Simulation summary

B2AsP (space group I-42d) / HSE06 hybrid DFT / p-type Fermi surface complexity factor calculated with the HSE06 hybrid functional 2.0 / HSE06 hole effective mass along the lightest direction 0.38 m_0 / mh* in the heaviest direction (HSE06) 0.39 m_0 / minimum vertical separation between the two highest valence bands near the VBM (HSE06) 0.01 eV / assured hole Fermi surface complexity factor (HSE06) 2.0 / assured m*_DOS,h (HSE06) 0.61 m_0